Calculations on a V_O with two trapped H atoms in a-InGaZnO4 quenched at 3 K/ps (mean over sites) with HISS + transition-state theory with r2SCAN prefactors (remark: a learned potential made the glass; not checked against measurements; in r2SCAN it would probably ionise first at some sites) yield a log10 of the lowest-barrier reaction rate (per second) from two H on metals to H2 at 100 °C in charge state 0 of -5.3, a log10 of the lowest-barrier reaction rate (per second) from two H on metals to H2 at 250 °C in charge state 0 of 0.0 and a log10 of the lowest-barrier reaction rate (per second) from two H on metals to H2 at 400 °C in charge state 0 of 3.0.